crystal	space group	system	functional	remark	result
bare Ru(0001)	-	HfCl4 adsorbed on a full inhibitor layer of thiophene (bound by thiophene → C4H4S*; 2.5 per nm²), 1.57 nm² cell	transition-state theory on r2SCAN+rVV10	not checked against measurements; with estimated vibrations	Arrhenius activation energy for molecular desorption (250 °C) 1.09 eV; log10(A_des / s⁻¹) for molecular desorption at 250 °C 17.6; log10 of the first-order rate constant for molecular desorption in s⁻¹ at 150 °C 4.6; log10 of the first-order rate constant for molecular desorption in s⁻¹ at 250 °C 7.1; log10 of the first-order rate constant for molecular desorption in s⁻¹ at 350 °C 8.8
an interstitial O2 molecule in amorphous In-Ga-Zn oxide (In:Ga:Zn = 3:1:2)	-	at a site beside a void where it rests at charge 0 as a triplet O2 molecule, with O bonded to Zn at 2.45 Å, and O bonded to no metal, Fermi level at the conduction band minimum, against O2 gas	r2SCAN	a learned potential made the glass; not checked against measurements, and a related check on crystals missed; without dispersion; one site in one model	E_f (q = 0) 0.75 eV; E_f (q = -2) 0.59 eV
amorphous indium gallium zinc oxide with an atomic ratio of In:Ga:Zn = 1:1:2	-	Zn atom (neighbours O at 1.87, 1.91 and 1.99 Å; H at 1.74 Å; nearest metal Ga at 2.98 Å; 1.74 Å from the defect) at an O vacancy holding two H (charge +2; as one H on metal and a hydroxyl; the missing O was bonded to 2 In and 2 Zn; nearest metals Zn at 1.8 Å, In at 2.1 Å, In at 2.4 Å, Zn at 3.0 Å and Ga at 3.4 Å)	r2SCAN	not checked against measurements; a learned potential made the glass; without the cell's charged background, about 0.2 eV higher per unit of positive charge; with the core hole its sign may differ	initial-state zinc 1s core-electron binding energy minus its mean value in the film without defects 0.44 eV; defect-induced initial-state shift in the Zn 1s binding energy of the same atom 1.04 eV
amorphous indium gallium oxide with an atomic In:Ga ratio of 3:1	-	O atom (bonded to 2 In and 1 Ga at 1.82 to 2.18 Å), defect-free quenched configuration #1	r2SCAN	such values missed their lab check; a learned potential made the glass	¹⁷O quadrupolar coupling constant C_Q 4.46 MHz; quadrupolar asymmetry parameter η_Q 0.71
orthorhombic scandium monosilicide (ScSi)	#63	point defect V_{Sc}	PBEsol + defect scattering theory	not checked against measurements	isotropic average of the dilute-limit defect resistivity per at.% 39.9 μΩ cm per at.%
amorphous indium gallium zinc oxide with an atomic ratio of In:Ga:Zn = 10:1:1	-	In atom (bonded to 5 O; to 6 O without the defect; 2.33 Å from the defect) at an O vacancy (charge 0; the missing O was bonded to 3 In; nearest metals In at 2.0 Å, In at 2.1 Å, In at 2.3 Å, In at 2.9 Å and Zn at 3.2 Å)	r2SCAN	not checked against measurements; a learned potential made the glass; it may ionize in a larger cell; with the core hole its sign may differ	initial-state indium 1s core-electron binding energy minus its mean value in the film without defects 0.31 eV; defect-induced initial-state shift in the In 1s binding energy of the same atom 0.49 eV
gas-phase ion-pair formation e⁻ + SnMe4 → SnMe3⁺ + CH3⁻ + e⁻	-	-	B2GP-PLYP-D3(BJ)//ωB97X-D3(BJ)	not checked against measurements	thermochemical reaction threshold ΔE(0 K) 9.27 eV
gaseous SiHClI⁺	-	cation of: chloroiodosilyl radical	ωB97M-V//ωB97X-D3(BJ)	-	ground-state spin multiplicity (2S + 1) 1
(-201)-oriented twin boundary within monoclinic HfO₂	-	-	PBEsol	not checked against measurements	grain boundary formation energy 1.520 J/m²
dissociation of gaseous SnFI⁺ into SnF and I⁺	-	-	ωB97M-V//ωB97X-D3(BJ)	not checked against measurements	dissociation energy D_0 3.90 eV
bare Cu(100) substrate	-	ordered monolayer of the phosphonic acid C18H39O3P (R-PO(OH)2 → RPO3H* + ½ H2, R = octadecyl), 1-molecule cell, 3.94 molecules/nm²	r2SCAN+rVV10 on rev-vdW-DF2 geometries	not checked against measurements	energy change per molecule on reaction of the gas with the uncoated surface (negative if energy is released) -3.41 eV; substrate work function before coating 4.70 eV
intermediate state in Si-O bond cleavage by OH⁻(aq) in SiO₂ represented by the cluster Si(OSiH₃)₂Cl-OSiH₃	-	3 further explicit waters, etchant at 1 mol/L, associative path; at this point: adduct	B3LYP-D4/C-PCM	-	Si–O distance to the leaving group 1.743 Å
hydroxylated monoclinic ZrO₂(-111) with 4.5 bridging OH nm⁻²	-	tricarbonyl(1,3-cyclohexadiene)ruthenium adsorbed, 1.33 nm² periodic slab model	transition-state theory on r2SCAN+rVV10	not checked against measurements	Arrhenius activation energy for molecular desorption (250 °C) 0.78 eV; log10(A_des / s⁻¹) for molecular desorption at 250 °C 18.3; log10 of the first-order rate constant for molecular desorption in s⁻¹ at 150 °C 9.0; log10 of the first-order rate constant for molecular desorption in s⁻¹ at 250 °C 10.8; log10 of the first-order rate constant for molecular desorption in s⁻¹ at 350 °C 12.0; log10 of the first-order rate constant for molecular desorption in s⁻¹ at 450 °C 12.8
bare GaN(10-10)	-	ordered monolayer of the thiol C8H18S (R-SH → RS* + H*, R = octyl, H* on a surface anion)	r2SCAN+rVV10 on rev-vdW-DF2 geometries	not checked against measurements; a small difference, which magnifies errors	grafting energy per additional molecule between grafting densities of 2.43 and 3.04 nm⁻² (negative = favourable) -4.2 eV; grafting energy per additional molecule between grafting densities of 3.04 and 4.06 nm⁻² (negative = favourable) -3.3 eV
interstitial hydrogen in low-density amorphous InGaZnO₄ (4.75 g/cm³)	-	168-atom model no. 3	DD-PBE0 + transition-state theory with r2SCAN prefactors	a learned potential made the glass; the activation energy is too high, to judge by measurements	lg(D / cm² s⁻¹) at 100 °C, Fermi level at E_C, with trapping at charge -1 -27.6; lg(D / cm² s⁻¹) at 200 °C, Fermi level at E_C, with trapping at charge -1 -22.1; lg(D / cm² s⁻¹) at 300 °C, Fermi level at E_C, with trapping at charge -1 -18.6; lg(D / cm² s⁻¹) at 400 °C, Fermi level at E_C, with trapping at charge -1 -16.1
β-Si₃N₄(0001) surface with 6.0 NH₂ and 6.0 NH groups per nm²	-	O atom (in C5MoO5; bonded to C; 2.7 Å above the adsorbate-free surface's top heavy atom; one of 4 alike) of the adsorbed product of the step Mo(CO)6 → Mo(CO)5* + CO, areal coverage of 0.67 per square nanometer	r2SCAN ΔSCF on r2SCAN+rVV10 geometries	not checked against measurements; the product may have lower forms	core-level O 1s binding-energy shift (relative to O bonded to C in gaseous hexacarbonylmolybdenum) -2.49 eV; initial-state part of the O 1s shift (relative to O bonded to C in gaseous hexacarbonylmolybdenum) -1.56 eV; final-state (screening) part of the O 1s shift (relative to O bonded to C in gaseous hexacarbonylmolybdenum) -0.93 eV